Simulation summary

hexagonal BN, Be substitutional on B paired with a C substitutional on B, at the measured lattice, charge -1, spin 1/2, about Cs symmetry, nucleus: B with 3 N at 1.40 to 1.48 Å, 2.54 Å from the atom with the most spin
functional: hybrid DFT (HSE06)
remark: in a test radical the isotropic part was over 25% off the all-electron value
smallest-magnitude principal value of the ¹¹B hyperfine tensor: -0.08 MHz
principal ¹¹B hyperfine coupling constant with the second-largest absolute value: 1.77 MHz
principal ¹¹B hyperfine coupling constant with the largest absolute value: 7.59 MHz
core-polarization contribution to the ¹¹B isotropic hyperfine coupling constant: -3.88 MHz